Simulation summary

Compound  Symmetry  Method  Result
tetragonal YPt₂In₇  I4/mmm, No. 139  r2SCAN  share of sunlight that a flat surface absorbs 36 %; plasmonic quality −ε1/ε2 at 633 nm 0.17; reflectance at 633 nm 61 %; transmittance of daylight through a film 10 nm thick 20 %
YRhB2  Pnma  r2SCAN  net moment 0.00 μB per atom
rhombohedral ordered GeTe₀.₅Se₀.₅  R3m, No. 160  r2SCAN  calculated Kane energy of the transition across the least direct gap 2.27 eV
hexagonal LiMo₃Se₃  P6₃/m, No. 176  r2SCAN+rVV10  net moment 0.00 μB per atom